{"formula": "rhombohedral Co5Pt", "sg": "#166", "xc": "r2SCAN meta-GGA", "calculated band gap [eV]": 0.00}
{"formula": "PoSe3", "sg": "P-3m1", "xc": "optB86b-vdW", "remark": "with spin-orbit coupling", "energy above competing phases [meV/atom]": 78}
{"formula": "hexagonal YCuZn4", "sg": "#187", "xc": "DFT (PBEsol)", "formation energy [eV per atom]": -0.33}
{"formula": "tetragonal Ag2BeSiTe4", "sg": "#121", "case": "(101) facet", "xc": "r2SCAN meta-GGA", "surface energy [J/m²]": 0.34}